DFT results

Calculations on ordered In$_{0.5}$Ga$_{0.25}$Al$_{0.25}$N in I$\bar{4}$ ((001)-plane biaxial strain: +3%) with DFT (PBEsol) (remark: doubtful) yield a mean high-frequency relative permittivity of 7.203 and a n$_{avg}$ (long-wavelength limit, mean over directions) of 2.684.

With DFT (PBEsol), we obtain for TiO2 in Fd-3m (-0.75% biaxial strain in the (110) plane) a mean high-frequency relative permittivity of 3.223 and a n$_{avg}$ (long-wavelength limit, mean over directions) of 1.795. As measured, unstrained TiO2 (anatase, I41/amd) has a refractive index of 2.45. As measured, unstrained TiO2 (rutile, P42/mnm) has an electronic permittivity of 7.

With PBE+D3(BJ), we obtain for CsI in Fm-3m (+1% biaxial strain in the (111) plane) a mean high-frequency relative permittivity of 2.835, a n$_{avg}$ (long-wavelength limit, mean over directions) of 1.684 and a birefringence (n$_{e}$ − n$_{o}$) of -0.005. In experiments on unstrained CsI (CsCl type, Pm-3m), the electronic permittivity is 3 (infrared reflectivity oscillator fit). In experiments on unstrained CsI (Pm-3m), the refractive index is 1.84 (at 420 nm, Na-activated scintillator).

Calculations on O3-NaCoO2 in R-3m with DFT (PBE) (remark: doubtful) yield a mean high-frequency relative permittivity of 7.809 and a n$_{avg}$ (long-wavelength limit, mean over directions) of 2.795.